Within DFT (r2SCAN), V3Se in Pm-3n, #223 (lattice parameters set to Nb3Se values) is found to have a softest optical mode frequency at q = 0 (negative if unstable) of -86.90 cm-1. Within vdW-DF3-opt2, TiCu3S4 in I-42m is found to have an electronic DOS in a window of about ±0.2 eV centered on the Fermi energy of 0.909 states/eV per atom. Within DFT (PBEsol), CeCoGe3 in I4mm, #107 (remark: without LO-TO splitting) is found to have an ω_max(Γ) of 312 cm-1. Within DFT (PBEsol), AlGe2Sb in I-42d is found to have a c33 of 89.69 GPa, a c44 of 41.86 GPa, a Voigt-Reuss-Hill Poisson ratio ν_VRH of 0.256, a Vickers hardness (empirical model) of 4.993 GPa, a longitudinal wave speed c_L in a polycrystal of 4.657 km s⁻¹ and a shear sound speed (polycrystalline) of 2.668 km s⁻¹. Within DFT (PBEsol), Sn4PbS2Se3 in Imm2 is found to have a ΔH_f of -0.5 eV atom⁻¹. Within PET-OMAD-S (machine-learned potential), MgSc3C in Pm-3m, #221 is found to have a longitudinal wave speed c_L in a polycrystal of 7.323 km s⁻¹, a shear sound speed (polycrystalline) of 4.383 km s⁻¹ and a θ_D^el of 542.7 K. Within DFT (r2SCAN), CaMnRhP2 in I-4m2, #119 (+1% axial strain in the [100] direction) is found to have a softest optical mode frequency at q = 0 (negative if unstable) of 170.2 cm-1. L21 TiCu2Al (+1.5% axial strain in the [110] direction) was studied in hybrid DFT (HSE06), where its softest optical mode frequency at q = 0 (negative if unstable) equals 142.0 cm-1. CeZrPd2Sb2 in C2/m, #12 was studied in hybrid DFT (HSE06), where its largest local magnetic moment (spin contribution) equals 0.989 Bohr magnetons. MgCd6O7 in Imm2, #44 was studied in MACE-MPA-0 (machine-learned potential), where its incompressibility equals 92 GPa. LaLuS3 in Cmcm, #63 was studied in rev-vdW-DF2, where its m_h* (harmonic average over directions) equals 0.555 m_e. Within DFT (r2SCAN), Ba4Si2SeS7 in P1 is found to have a volumetric mass density of 3.885 g/cc, an avg. NN distance r_NN of 2.428 Å, a unit-cell parameter a of 6.680 Å, a b-axis length of 6.844 Å, a c-axis lattice parameter of 8.985 Å and an average distance from Se to the nearest atom of 2.263 Å. Within LDA (VWN), Mg3CdSe4 in Cmmm, #65 (lattice parameters set to Mg3ZnSe4 values) is found to have a calculated E_gap of 0.6 eV. Within DFT (r2SCAN), Ti4RhPd in P4/mmm, #123 (-2% (001) biaxial strain) is found to have a (001) out-of-plane strain of 3.245 %. SrRh2As2 in I4/mmm was studied in SevenNet-0 (machine-learned potential), where its ΔH_f equals -0.8 eV atom⁻¹. Within hybrid DFT (HSE06), Mg4BiAsN6 in Cm (on the lattice of Mg4BiSbN6) is found to have a calculated direct band gap of 2.208 eV. CaMg3Se4 in Cm, #8 (external pressure of 2 GPa) was studied in DFT (r2SCAN), where its unit-cell parameter a equals 13.76 Å, its b-axis length equals 4.503 Å, its c-axis lattice parameter equals 8.079 Å, its volumetric mass density equals 3.514 g/cc, its avg. NN distance r_NN equals 2.614 Å and its shortest Mg–neighbor distance in the first coordination shell equals 2.520 Å. NaAg2InCl6 in R3, #146 (-3% (0001) biaxial strain) was studied in MACE-MPA-0 (machine-learned potential), where its energy relative to the unstrained structure equals 5.972 meV atom⁻¹ and its mean in-plane stress σ_∥ (positive = tensile) equals -1.226 GPa. Zr2TaVN4 in P3m1, #156 was studied in DFT (PBEsol), where its incompressibility equals 294 GPa. TaWSe3Te in P3m1, #156 was studied in r²SCAN+D3(BJ), where its volume per atom equals 23 Å3/atom. Within hybrid DFT (HSE06), Li2H4O2BrI in Pmm2, #25 (+1% axial strain in the [001] direction) is found to have a calculated E_gap of 4.9 eV. Within DFT (r2SCAN), Ti4SiSn in C2/m, #12 (lattice parameters set to Ti4AlSn values) is found to have an electrical resistivity at 300 K of 54 μΩ-cm. Within EAM (force field), Co2AuCu in P4/mmm (remark: doubtful: it relaxed to a cell whose proportions differ from the given one's by over 8%) is found to have a softest optical mode frequency at q = 0 (negative if unstable) of 124.6 cm-1. Y3PdAg2 in P-3m1, #164 (lattice parameters set to Y3PdZn2 values) was studied in OFR2, where its calculated E_gap equals 0.0 eV.